Simulation summary

[rigid-ion Morse (force field)] BaSr₂Fe₂O₆ in I4/mmm, No. 139 (remark: not the ground state; without LO-TO splitting): highest optical phonon frequency at Γ = 634 1/cm